Computed values

1. Sc2Ir in Fd-3m, r2SCAN structure: PBEsol + Boltzmann transport with a constant mean free path (remark: the same calculation in r2SCAN missed its lab check) 295 K Hall concentration (unsigned, from the mean Hall coefficient) 0.781 ×10²² cm⁻³, Hall mobility μH at 295 K per nanometer of mean free path 2.67 cm2/V·s
2. a free-standing (100) film of 6 cation layers cut from polar orthorhombic (Pca21) ZrO2, polar axis c, 1×2 cell, bare, doped with 1 Ge for Zr per 51 Å² cell, dopants in the second cation layer: r2SCAN+rVV10 (remark: not checked against measurements; includes the doped film's leaving its phase; the k-mesh can miss a band edge) ionization energy of the surface near the dopants 7.58 eV, ionisation energy of the far face 7.63 eV, depth of the conduction band minimum below the vacuum level of the face near the dopants 3.65 eV, electron affinity (E_vac − EC), far face 3.69 eV, calculated energy band gap (counting any surface states) 3.94 eV
3. ZrO2 in P42/nmc, C on Zr's site: DD-RSH-CAM distance between C and its nearest neighbor O in the -4 charge state 1.40 Å, C off-site displacement, q = -4 2.20 Å
4. orthorhombic HfO2 in Pca2_1, interstitial Al atom (Al_i), in the most stable geometry along its diffusion pathway: PBEsol (remark: not checked against measurements) lowest principal value of the elastic dipole tensor for q = +1, EF = E_VBM (positive = expansive) 9.3 eV, middle of the three eigenvalues of the elastic dipole P, charge state q = +1, Fermi level pinned at the VBM, P > 0 for expansion 12.3 eV, largest elastic dipole eigenvalue at charge +1, Fermi energy at the valence-band maximum (positive if the lattice expands) 21.8 eV
5. MoO2F2 + HCOOH → MoO2(HCOO)F + HF (gas-phase protonolysis): PW6B95-D3(BJ)//ωB97X-D3(BJ) (remark: the same calculation in ωB97M-V missed its lab check on transition metals' reaction enthalpies) ΔHr(T = 298 K) 16.3 kJ mol⁻¹
6. wurtzite AlN with 25% In on the cation sublattice, 0 GPa, Al36In12N48 quasirandom supercell, single configuration, one polar domain: PBEsol (remark: not checked against measurements) piezoelectric coefficient e33 1.37 C/m², piezoelectric coefficient e31 -0.61 C/m², piezoelectric coefficient e15 -0.39 C/m², e31,f -1.05 C/m²
7. cubic CoSi2 in Fm-3m, antisite Si on the Co sublattice (SiCo): r2SCAN + dilute-defect thermodynamics (remark: not checked against measurements) effective defect formation energy in the stoichiometric compound at low temperature 0.56 eV
8. tetragonal TaP in I4_1md, freestanding 0.66-nm-thick (100)-oriented thin film, conduction along [010] at 300 K, 4 atomic planes thick: PBEsol on rescaled r2SCAN geometries (remark: not checked against measurements) Sharvin conductance per unit width 3.49 G₀/nm, ballistic conductance per unit cross-sectional area 0.409 ×10¹⁵ S/m², ballistic conductance per area normalized to the bulk value 8.03, σ/σ_bulk (same constant τ) 4.56
9. reaction Ru(C2H5)Cp(CO)2* → Ru(C2H4)Cp(CO)2* + H* on Ru(0001) precovered with 10.1 O per nm², supercell area of 1.59 nm²: RPBE//rev-vdW-DF2 (remark: the reactant is unbound in this method, so this means little; the top lies below the separated reactants or products) energy barrier for the surface reaction from the adsorbed initial state -0.84 eV
10. cubic Ge in Fd-3m, Bi_Ge at the (111) extrinsic stacking fault, charge q = +1, vs. the same site in the bulk crystal: PBEsol on rescaled r2SCAN geometries (VASP) (remark: not checked against measurements) E_seg (cubic stacking, 1.2 Å from the fault midplane) -0.012 eV, E_site at d = 2.0 Å from the fault center (hexagonal layer) -0.069 eV
11. bare TiN(100), bis(ethylcyclopentadienyl)ruthenium adsorbed on a full inhibitor layer of hexamethyldisilazane (bound by SiMe3(NHSiMe3) → Si2C6H18N* + ½ H2; 1.7 per nm²), less one molecule per cell,, 1.78 nm² cell, gas at 10 Pa: transition-state theory on optB88-vdW//r2SCAN+rVV10 (remark: not checked against measurements; with estimated vibrations) log10 of the equilibrium fractional coverage by the intact molecule at 250 °C, ignoring reactions -0.8
12. RuO4 on the siloxane-terminated α-quartz SiO2(0001) surface, intact molecule, surface coverage 0.70 nm^-2: HSE06-D3//r2SCAN+rVV10 (remark: not checked against measurements) adsorption energy E_ads (negative = exothermic) -0.41 eV
13. layered hexagonal (held flat) ZnO with uncompensated vacancies on 4.17% of the O sites, Zn48O46 supercell, cell shape and volume relaxed to zero stress: PBEsol (remark: not checked against measurements) lattice parameter a 3.384 Å, unit-cell edge c 4.506 Å
14. aqueous cleavage of the Si-N bond of Si(OH)-NH at a corner of the cage Si4(NH)6, whose other corners bear H (a cluster model of silicon nitride) by acid hydrolysis with H3O⁺, associative attack at 1 molar etchant, with 3 more water molecules included explicitly: ωB97M-V/C-PCM//B3LYP-D4 (remark: this method missed its lab check; ωB97M-V's Si-N barriers are far below those from measured etch rates) Δ‡G at 25 °C (greatest increase from the reactants or any preceding local minimum) 24.8 kJ mol⁻¹, common logarithm of the transition-state theory (TST) rate per bond per second in 1 molar etchant at 25 °C 8.4
15. amorphous WO3 with 4.1 OH/nm² (model of the native oxide on W), reaction MoO2Cl2 → MoO2Cl* + Cl*, surface cell area 1.46 nm²: ωB97M-V//r2SCAN+rVV10 (remark: not checked against measurements; one patch of a glass that a learned potential made) energy change of reaction from isolated reactants to adsorbed products -0.52 eV
16. B1-phase GaN with Mg occupying 8.33% and Ti occupying 8.33% of cation sites, stress-free, Ga40Mg4Ti4N48 SQS supercell, one configuration: HSE06 on r2SCAN+rVV10 geometries (remark: not checked against measurements) ΔEv relative to wurtzite (anion alignment) 0.09 eV, conduction band minimum relative to that of the wurtzite phase, anion-aligned -0.28 eV